Calculated properties

W4Ge3Si5 in Cm, neutral Ge vacancy (site 1 of 3), 36-atom cell
functional: PBEsol
electronic density of states near the Fermi level (within about 0.4 eV): 0.288 states/eV per atom